DFT results

When rhombohedral Ir$_2$PdSn$_4$ (R$\bar{3}$m) is calculated with r2SCAN, the a-axis lattice constant is 4.205 angstrom and the unit-cell parameter c is 28.25 angstrom.
We ran PBEsol on C on the N site (C$_{N}$) in cubic Mg$_4$VN$_4$ (P$\bar{4}$3m) (12.5% C doping) and found that its a-axis lattice constant is 4.789 angstrom, its mean distance between the dopant and its 5 nearest neighbours is 2.167 angstrom and its relative change in mean atomic volume is 0.747 %.
We ran r2SCAN on In on the Al site (In$_{Al}$) (site 1 of 3) in tetragonal Ni$_4$AuAl$_3$ (P4/mmm) (1 out of 12) and found that its a-axis lattice constant is 3.949 angstrom, its unit-cell parameter c is 6.414 angstrom, its mean distance between the dopant and its 8 nearest neighbours is 2.538 angstrom and its relative change in mean atomic volume is 1.905 %.
When Mn on the Fe site (Mn$_{Fe}$) in tetragonal La$_2$FeIn$_8$ (P4/mmm) (1 out of 4) is calculated with r2SCAN (remark: not the ground state), the a-axis lattice constant is 4.759 angstrom, the unit-cell parameter c is 12.41 angstrom, the mean distance between the dopant and its 8 nearest neighbours is 2.851 angstrom and the relative change in mean atomic volume is 0.642 %.
We ran r2SCAN on Ga on the Al site (Ga$_{Al}$) (4-fold site) in rhombohedral PdAl$_4$Si (R$\bar{3}$m) (1 out of 16) and found that its a-axis lattice constant is 4.228 angstrom, its unit-cell parameter c is 20.30 angstrom, its mean distance between the dopant and its 4 nearest neighbours is 2.584 angstrom and its relative change in mean atomic volume is 0.122 %.
We ran r2SCAN on monoclinic CaAu$_6$Zn$_6$ (C2/m) and found that its a-axis lattice constant is 10.35 angstrom, its lattice parameter b is 9.301 angstrom and its unit-cell parameter c is 5.184 angstrom.
We ran r2SCAN on Hf on the Zr site (Hf$_{Zr}$) in tetragonal Zr$_2$MoGe$_2$ (P4/mbm) (1 out of 12) and found that its a-axis lattice constant is 6.823 angstrom, its unit-cell parameter c is 3.828 angstrom, its mean distance between the dopant and its 6 nearest neighbours is 2.782 angstrom and its relative change in mean atomic volume is -0.231 %.
When Ni4InSb (Cmcm) is calculated with r2SCAN, the a-axis lattice constant is 3.744 angstrom, the lattice parameter b is 17.54 angstrom, the unit-cell parameter c is 5.134 angstrom, the density ρ is 9.284 g/cm³, the average distance from each atom to its closest neighbor is 2.514 angstrom and the smallest interatomic separation is 2.424 angstrom.
We ran r2SCAN on tetragonal ordered In$_{0.8}$Ga$_{0.2}$P (I$\bar{4}$) and found that its a-axis lattice constant is 9.187 angstrom and its unit-cell parameter c is 5.817 angstrom.
We ran r2SCAN on CdZn2O3 (P21) and found that its a-axis lattice constant is 3.348 angstrom, its lattice parameter b is 5.245 angstrom and its unit-cell parameter c is 9.142 angstrom.
When hexagonal LiAgC$_2$ (P$\bar{6}$m2) is calculated with r2SCAN, the a-axis lattice constant is 3.773 angstrom, the unit-cell parameter c is 5.316 angstrom, the density ρ is 3.517 g/cm³, the average distance from each atom to its closest neighbor is 1.695 angstrom and the smallest interatomic separation is 1.239 angstrom.
Experimentally, LaNiO3 (R-3c) has a = 5.457, c = 13.146 Å (rhombohedral perovskite). We ran r2SCAN on rhombohedral LaNiO$_3$ (R$\bar{3}$c) and found that its a-axis lattice constant is 5.425 angstrom and its unit-cell parameter c is 13.08 angstrom.
When Cu on the Co site (Cu$_{Co}$) (8-fold site) in hexagonal Co$_5$Si$_3$ (P6$_3$/mcm) (1 out of 20) is calculated with r2SCAN (remark: doubtful: the cells may be in different spin or electronic states, so their differences needn't come from the stated change), the a-axis lattice constant is 6.590 angstrom, the unit-cell parameter c is 4.665 angstrom, the mean distance between the dopant and its 8 nearest neighbours is 2.374 angstrom and the relative change in mean atomic volume is 0.298 %.
When monoclinic VW$_3$Cr$_2$B$_4$ (C2) is calculated with r2SCAN, the a-axis lattice constant is 8.125 angstrom, the lattice parameter b is 8.144 angstrom and the unit-cell parameter c is 3.105 angstrom.
When rhombohedral HgZn$_3$S$_3$Se (R3m) is calculated with HSE06, the a-axis lattice constant is 3.965 angstrom and the unit-cell parameter c is 78.18 angstrom.
We ran r2SCAN on W on the Sc site (W$_{Sc}$) in Heusler ScCu$_2$Ga (Fm$\bar{3}$m) (1 out of 8) and found that its a-axis lattice constant is 6.106 angstrom, its mean distance between the dopant and its 8 nearest neighbours is 2.568 angstrom and its relative change in mean atomic volume is -1.195 %.
When Bi substituting for Te (next to 3 Cd and 1 Zn) in CdZn4Se2Te3 (Cm) (1 in 9) is calculated with r2SCAN, the a-axis lattice constant is 7.328 angstrom, the lattice parameter b is 4.236 angstrom, the unit-cell parameter c is 17.84 angstrom, the mean distance between the dopant and its 4 nearest neighbours is 2.755 angstrom and the relative change in mean atomic volume is 0.150 %.
We ran PBEsol on tetragonal SmRuGe (P4/nmm) and found that its a-axis lattice constant is 4.269 angstrom, its unit-cell parameter c is 6.710 angstrom, its density ρ is 8.800 g/cm³, its average distance from each atom to its closest neighbor is 2.666 angstrom and its smallest interatomic separation is 2.484 angstrom.
When hexagonal Sr$_4$Zn$_2$AlSi$_5$ (P$\bar{6}$m2) is calculated with r2SCAN, the a-axis lattice constant is 4.214 angstrom and the unit-cell parameter c is 18.68 angstrom.
We ran r2SCAN on Sn substituting for S in PtS (P42/mmc) (1 in 16) and found that its a-axis lattice constant is 3.502 angstrom, its unit-cell parameter c is 6.219 angstrom, its mean distance between the dopant and its 4 nearest neighbours is 2.513 angstrom and its relative change in mean atomic volume is 2.128 %.
When tetragonal AuGaTe$_2$ (I$\bar{4}$2d) is calculated with r2SCAN, the a-axis lattice constant is 6.259 angstrom and the unit-cell parameter c is 12.28 angstrom.
When Na substituting for Ti in D019 Ti3In (P63/mmc) (16.7% Na) is calculated with r2SCAN, the a-axis lattice constant is 5.971 angstrom, the unit-cell parameter c is 4.847 angstrom, the mean distance between the dopant and its 12 nearest neighbours is 3.002 angstrom and the relative change in mean atomic volume is 4.306 %.
When MgCdTe2 (P1) is calculated with r2SCAN, the a-axis lattice constant is 4.610 angstrom, the lattice parameter b is 7.960 angstrom and the unit-cell parameter c is 7.978 angstrom.
We ran r2SCAN on Sn(Al) in Mo5RuAgAl (Pmm2) (1 in every 4 substituted) and found that its a-axis lattice constant is 4.949 angstrom, its lattice parameter b is 4.996 angstrom, its unit-cell parameter c is 4.996 angstrom, its mean distance between the dopant and its 12 nearest neighbours is 2.826 angstrom and its relative change in mean atomic volume is 1.117 %.
We ran r2SCAN on SiWO5 (C2/c) and found that its a-axis lattice constant is 7.431 angstrom, its lattice parameter b is 7.416 angstrom and its unit-cell parameter c is 7.341 angstrom.
When rhombohedral Al$_7$P$_5$As$_2$ (R3m) is calculated with r2SCAN, the a-axis lattice constant is 3.915 angstrom and the unit-cell parameter c is 67.09 angstrom.
When P on the Si site (P$_{Si}$) (site 2 of 13) in rhombohedral GeSi$_{13}$ (R3m) (2.56% P doping) is calculated with r2SCAN, the a-axis lattice constant is 3.853 angstrom, the unit-cell parameter c is 65.89 angstrom, the mean distance between the dopant and its 4 nearest neighbours is 2.342 angstrom and the relative change in mean atomic volume is -0.619 %.
When Ge on the Sn site (Ge$_{Sn}$) in trigonal SrSnTeO$_6$ (P312) (1 out of 6) is calculated with r2SCAN, the a-axis lattice constant is 5.278 angstrom, the unit-cell parameter c is 5.380 angstrom, the mean distance between the dopant and its 6 nearest neighbours is 1.914 angstrom and the relative change in mean atomic volume is -1.292 %.
We ran r2SCAN on monoclinic SrSn$_2$Te$_3$ (C2/m) and found that its a-axis lattice constant is 7.950 angstrom, its lattice parameter b is 13.87 angstrom, its unit-cell parameter c is 4.595 angstrom, its density ρ is 5.686 g/cm³, its average distance from each atom to its closest neighbor is 3.214 angstrom and its β angle of the conventional unit cell is 125.3 °.
When Zn substituting for Cu (next to 1 Cu and 11 Pd) in Pd8Cu3 (C2/m) (1 in 9) is calculated with PBEsol, the a-axis lattice constant is 8.585 angstrom, the lattice parameter b is 3.772 angstrom, the unit-cell parameter c is 9.715 angstrom, the mean distance between the dopant and its 12 nearest neighbours is 2.696 angstrom and the relative change in mean atomic volume is 0.329 %.
We ran r2SCAN on HfTiNiSi2 (I-4m2) and found that its a-axis lattice constant is 3.805 angstrom, its unit-cell parameter c is 10.51 angstrom, its density ρ is 7.445 g/cm³, its average distance from each atom to its closest neighbor is 2.465 angstrom and its smallest interatomic separation is 2.287 angstrom.
We ran r2SCAN on orthorhombic Ba$_5$Ge$_2$Bi (Fmmm) and found that its a-axis lattice constant is 12.56 angstrom, its lattice parameter b is 12.57 angstrom and its unit-cell parameter c is 16.29 angstrom.